crystal  space group  theory  remark  density of states within about 0.2 eV of the Fermi level [states/eV per atom]  spin polarisation near the Fermi level [%]  largest spin moment on one atom [μB]
Cu2NiO2  R-3m, rhombohedral  HISS  doubtful: it relaxed to a cell whose proportions differ from the given one's by over 8%  0.165  81.21  1.729